Simulation summary

Experimentally, NbN (P63/mmc) has a = 2.968, c = 5.548 Å (hexagonal). Experimentally, NbN (hexagonal) has a density of 8.4 g/cm³.
Task: estimate the r2SCAN result for anti-NiAs-type niobium nitride.
Answer: lattice constant a 2.969 Å, lattice constant c 5.584 Å, density 8.329 g/cm^3, mean nearest-neighbour distance 2.211 Å, minimum first-shell distance around N 2.211 Å and largest N–ligand distance in the first coordination shell 2.211 Å